Within HSE06, distrontium diphosphate (Sr₂P₂O₇) (C2/m) (remark: doubtful: it includes the strain energy of another functional's geometry) is found to have a heat of formation of -2.9 eV atom⁻¹.
GaBNP (Pmc2₁) was studied in HSE06, where its calculated Eg^dir equals 1.505 eV.
In3SbTe2 (Immm) (on the lattice of Sc3SbTe2) was studied in r2SCAN (remark: without LO-TO splitting), where its highest-frequency Γ mode without LO–TO splitting equals 170 cm^-1.
BAl₂P₃ (Immm) was studied in PET-OMAD-S (machine-learned potential), where its lowest zone-centre optic mode frequency (negative when imaginary) equals -485.7 cm^-1.